First-principles data

Ca3Al4Si6 (P-3m1) was studied in r2SCAN meta-GGA, where its r2SCAN-calculated λ × mean-squared phonon energy equals 262 meV² and its electron-phonon-coupling-weighted log-average phonon energy equals 23.8 meV.
Within r2SCAN meta-GGA, ScTaC (Pmmn) is found to have a r2SCAN-calculated λ × mean-squared phonon energy of 433 meV² and a logarithmic moment ω_log of the Eliashberg spectral function at the r2SCAN level of 26.1 meV.
Within r2SCAN meta-GGA, SrCa3Cu (P21/m) is found to have a r2SCAN-calculated λ × mean-squared phonon energy of 25 meV², a logarithmic moment ω_log of the Eliashberg spectral function at the r2SCAN level of 8.4 meV and a thermodynamic critical field H_c at 0 K of 0 mT.
Within r2SCAN meta-GGA, Ti5Ge3 (P63/mcm) is found to have a r2SCAN-calculated λ × mean-squared phonon energy of 162 meV² and a logarithmic moment ω_log of the Eliashberg spectral function at the r2SCAN level of 21.6 meV.